| Formula | Case | Method | Remark | Result |
|---|---|---|---|---|
| the reaction Al(CH3CH(CH2)CH3)I2* → AlI2* + CH3CH(CH2)CH3* on Al/Cu-terminated η2-CuAl(001) (axes b < c < a) | - | harmonic transition-state theory on optB88-vdW//rev-vdW-DF2 | the same calculation in rev-vdW-DF2 missed its lab check on barriers | log10 k_f(200 °C) in s⁻¹ 6.2; log10 k_f(300 °C) in s⁻¹ 7.3; log10 k_f(400 °C) in s⁻¹ 8.0; common logarithm of the rate constant of the back reaction in s⁻¹ per site, at 300 °C and unit coverages 8.7; log₁₀ of the surface reaction probability per collision from the gas phase at 300 °C 0.0 |
| Ga-site vacancy close to the Al₂SiO₅/GaN(0001) interface | GaN (0001) Ga-face against Al₂SiO₅, interface 1, 0.8 Å into GaN, site bonded to 3 N + 1 O | HSE06 | one site in one model; this method missed its lab check; includes rebonding | total mass-weighted displacement, +1/-1 11.5 amu^½ Å |
| MgF2(110) | ligand transfer F* + In(CH3)3 → CH3* + InF(CH3)2, which hands CH3 to a top Mg atom (originally bonded to 5 F), 1.58 nm² cell | rev-vdW-DF2//r2SCAN+rVV10 | r2SCAN+rVV10 missed its lab check on barriers; no saddle was found; the ligand ends on another atom | energy barrier from the adsorbed state 2.49 eV |
| GaF₃(01-12) surface at its five-coordinated site | reaction Ga* + 3 F* + 3 NH3(g) → Ga vacancy + Ga(NH2)3(g) + 3 HF(g) at a top Ga atom (originally bonded to 5 F), 2.01 nm² slab cell | RPBE//r2SCAN+rVV10 | r2SCAN+rVV10 missed its lab check on which materials etch | overall reaction energy per removed atom 3.78 eV |
| surface decomposition of (MeCp)* forming cyclo[C(CH₂)CHCHCHCH]* + H* on Ir (100) | - | r2SCAN+rVV10//rev-vdW-DF2 | the same calculation in rev-vdW-DF2 missed its lab check | barrier height from the adsorbed reactant to the transition state 0.52 eV |
| InGaZnO₄ quenched into the amorphous state at 270 K ps⁻¹ | O atom (of a hydroxyl; neighbours Ga at 1.93 Å (which has 4 O), In at 2.35 Å (6 O); H at 0.975 Å; 0.97 Å from the defect) at interstitial H (charge +1; as a hydroxyl; nearest metals Ga at 2.4 Å, In at 2.6 Å, In at 2.8 Å, Zn at 2.9 Å and Ga at 3.1 Å), broadening = 1 eV, energy calibrated to expt. ZnO peak | r2SCAN with half a core hole | not checked against measurements; a learned potential made the glass | O K-edge XANES peak height (absolute cross section, peak 1 of 2) 1.33 Mb; X-ray absorption cross-section σ at the 2nd of 2 O K-edge peaks 0.40 Mb |
| interstitial hydrogen close to the interface of SiO₂ with the (11-20) face of 4H-SiC | 0.1 Å inside a-SiO₂ from interface 1, coordinated by 1 C (q = +1) or 2 Si (q = -1) | HSE06 | one site in one model; this method missed its lab check; includes rebonding | vertical (0 → +1) level relative to the valence band maximum of 4H-SiC -0.06 eV; E_rel (q: 0 → +1, after the vertical transition) 2.07 eV; total mass-weighted displacement, +1/0 6.7 amu^½ Å |
| clean (110) surface of InP | Cl atom (bonded to Mo; Cl-Mo 2.28 Å) of intact adsorbed MoO2Cl2, areal coverage of 0.68 per square nanometer | HSE06 ΔSCF on r2SCAN+rVV10 geometries | not checked against measurements; less sure, as electrons probably drifted into a level that the hole pulls down | Cl 2p3/2 binding energy shift relative to Cl bonded to Mo in gas-phase MoO₂Cl₂ -2.94 eV |